Calculated properties

Compound, Symmetry, System, Theory, Remark, Result
4H-SiC(000-1) surface with each topmost C atom terminated by one H atom, -, "etch step H(g) → H (on the site's own C), with the surface's Si-C (the named bond) parted, which frees CH4 (the first reaction of H• near the C-Si back bond of (*Si)CH3; once the site has reacted with 2 H2), 0.98 nm² cell", r2SCAN+rVV10, on the hexagonally stacked one of this polytype's two terraces, "shift in the cell's outward dipole moment in the adsorbed-product state, referenced to the surface before the step 0.05 e Å"
SiCl4_ad on the CoSi(100) facet terminated by both Co and Si and already bearing Cl adatoms at an areal density of 6.8 nm⁻², -, 1.17 nm² cell, optB88-vdW//rev-vdW-DF2, the same calculation in rev-vdW-DF2 missed its lab check on clean surfaces, adsorption energy ΔE_ads (exothermic negative) -0.51 eV
V_O–2F complex near the Al2O3/Ga-terminated GaAs(001) interface, -, "0.1 Å into the amorphous Al2O3 from interface 1, the upper cation-terminated (001) face of GaAs against Al2O3", r²SCAN, one site in one model; includes a wider rearrangement of the stack; a lower structure may be missing; not checked against measurements, "binding energy relative to 2 atomic F (positive if bound), E_F = 0 at the GaAs VBM 8.16 eV; dissociation energy into 2 free F atoms, Fermi level at midgap of GaAs 9.01 eV; E_b(2 F), free-atom reference, positive if bound, E_F at E_C(GaAs) 9.87 eV"
the reaction N2H4* → 2 NH2* on Ir(111) precovered with 1.9 acac per nm², -, "1.61 nm² cell, acac: acetylacetonate", RPBE//rev-vdW-DF2, not checked against measurements, Δ_rE for separately adsorbed species -0.92 eV
"Hf_Si in ScSi(010) (Sc-terminated, site depth 2.1 Å)", -, "axes c < a < b, Hf relaxes off the site", r2SCAN+rVV10 on rescaled rev-vdW-DF2 geometries, "the same calculation in rev-vdW-DF2 missed its lab check on pure metals; a host atom moved far off its site; reference state: run without spin, though it may be magnetic", segregation energy ΔE_seg referenced to a like site 5.4 Å beneath the surface (negative values favour this site) -0.71 eV
low-density SiO2 glass, -, "reaction Si-O + NH3 → Si-NH2 + H-O of one molecule with one Si-O bond, at one 1.63 Å bond picked for a low transition state and for a low product, with the attacked Si bonded to 4 O, and the leaving O to 2 Si at an angle of 160° to the bond", transition-state theory on r2SCAN+rVV10, not checked against measurements; the glass is a bond-switching model; may be several orders of magnitude too high; no tunnelling or back reaction, decadic logarithm of the rate coefficient in s⁻¹ for a molecule in the site neighbouring the bond at 25 °C -10.1; log10(r/s⁻¹) for the per-bond rate r at 25 °C and an equilibrium gas pressure of 1 bar -10.1
monoclinic ZrO2, "P21/c, #14", "O-site Se, charge +1, spin 1/2, on the O site with 3 Zr at a mean 2.09 Å, about C1 symmetry, nucleus: Zr with 6 O at 2.03 to 2.25 Å and 1 Se at 2.95 Å, 2.95 Å from the atom with the most spin", HSE06, this charge is never the stable one; the isotropic part lacks core polarization, Zr-91 spin-dipolar hyperfine constant A_dip (A∥ = A_iso + 2A_dip) -2.83 MHz
SiH3N(CH3)2(ads) → N(CH3)2(ads) + SiH3(ads) on Si-terminated WSi2(112) (tetragonal phase) precovered with 14.5×10¹⁴ Si atoms/cm², -, 1.24 nm² cell, r2SCAN+rVV10//rev-vdW-DF2, the same calculation in rev-vdW-DF2 missed its lab check on clean surfaces' barriers; the search may have missed a lower arrangement of the layer, "E_a from the adsorbed reactant 0.55 eV; energy of the activated complex relative to the reactant in the gas phase -0.72 eV; transition-state destabilisation relative to the clean surface, both energies referenced to the gas (positive = less stable) 0.01 eV"